amorphous Ga-Zn oxide (Ga:Zn = 1:5), Zn atom (with a share of the trapped electrons; neighbours O at 1.89, 2.00 and 2.20 Å; nearest metal Ga at 2.35 Å; 4.73 Å from the defect) at interstitial H (charge -1; as a hydroxyl; nearest metals Zn at 2.4 Å, Zn at 2.4 Å, Zn at 2.4 Å, Ga at 2.9 Å and Zn at 2.9 Å); r²SCAN (remark: a learned potential made the glass; metals trap two of the electrons, and in HSE06 such forms are almost never as stable as charge +1); excess s-electron population in the atomic sphere over that of the same atom in the absence of the defect 0.08
amorphous InGaZnO4 generated with a cooling rate of 270 K/ps, In atom (with a share of the trapped electrons; neighbours O at 2.10, 2.11, 2.17 and 2.18 Å; nearest metal In at 2.86 Å; 2.38 Å from the defect) at an O vacancy holding one H (charge -1; as H on metal; the missing O was bonded to 2 In and 1 Ga; nearest metals In at 1.8 Å, Ga at 2.1 Å, In at 2.4 Å, In at 3.5 Å and Ga at 3.5 Å); r²SCAN (remark: a learned potential made the glass; it may ionize in a larger cell; metals trap two of the electrons, and in HSE06 such forms are almost never as stable as charge +1); excess s-electron population in the atomic sphere over that of the same atom in the absence of the defect 0.07
amorphous In-Ga-O with In:Ga = 2:1, In atom (with a share of the trapped electrons; neighbours O at 2.07, 2.18, 2.27 and 2.62 Å; nearest metal In at 2.78 Å; 2.53 Å from the defect) at interstitial H (charge -1; as a hydroxyl; nearest metals Ga at 2.4 Å, In at 2.5 Å, Ga at 2.6 Å, In at 2.6 Å and In at 2.7 Å); r²SCAN (remark: a learned potential made the glass; metals trap two of the electrons, and in HSE06 such forms are almost never as stable as charge +1); excess s-electron population in the atomic sphere over that of the same atom in the absence of the defect 0.17
amorphous In-Ga-Zn oxide (In:Ga:Zn = 3:1:2), In atom (with a share of the trapped electrons; neighbours O at 2.19, 2.19 and 2.23 Å; H at 2.33 Å; nearest metal In at 3.02 Å; 2.1 Å from the defect) at an O vacancy holding one H (charge -1; as H on metal; the missing O was bonded to 2 In, 1 Ga and 1 Zn; nearest metals Zn at 1.9 Å, Ga at 2.0 Å, In at 2.1 Å, In at 2.4 Å and Ga at 3.4 Å); r²SCAN (remark: a learned potential made the glass; it may ionize in a larger cell; metals trap two of the electrons, and in HSE06 such forms are almost never as stable as charge +1); excess s-electron population in the atomic sphere over that of the same atom in the absence of the defect 0.16